Computed values

Ba2PBr (R-3m) / r2SCAN meta-GGA / density: 4.25 g/cm³ / energy above competing phases: -82 meV/atom / cohesive energy: 4.05 eV/atom; vs measured: density 4.33 g/cm³ (anti-α-NaFeO2 type)
half-Heusler ZrPdSn / r²SCAN with spin-orbit coupling / split-off energy of the valence edge in r2SCAN: 0.120 eV / spin splitting at the valence edge in r2SCAN: 0.000 meV / spin splitting at the conduction edge in r2SCAN: 4 meV / linear coefficient of the conduction edge's spin splitting in r2SCAN: 0.20 eV Å / share of Rashba's pattern in the conduction edge's spins in r2SCAN: 0.00 %